According to DFT (PBEsol), rhombohedral Ga3In2N5 in R3m, No. 160 (+2% equibiaxial strain in (0001), other strain components zero) has an energy relative to the unstrained cell of 11.40 meV/atom and a mean in-plane stress, positive in tension of 6.866 GPa.
According to DFT (PBE), monoclinic Al3ScN4 in Cm, No. 8 (-1% (100) biaxial strain) has a mean electron mass of 0.33 electron masses.